Simulation summary

Mo₄Ta₃(0001) slab (space group R3̄m, #166), 19.5 Å film | SCAN+rVV10 (remark: doubtful: it includes the strain energy of another functional's geometry) | γ_surf: 3.87 J m⁻²